At the r²SCAN+rVV10 level, the reaction Hf(MeCp)2Me2 → Hf(MeCp)Me2* + MeCp* (Hf(MeCp)2Me2 = dimethylbis(methylcyclopentadienyl)hafnium) on clean Mo(110) surface (1.12 nm² of surface per supercell) (remark: crowded by its periodic images; the saddle covers only part of the step; the saddle may be that of another motion) shows a smallest of the 5 scissile hafnium–carbon bond distances at the transition state of 2.65 Å, a longest hafnium–carbon distance in the transition state among the 5 such bonds broken in the reaction of 4.67 Å and a lower limit on the imaginary-mode wavenumber at the TS of 59 1/cm.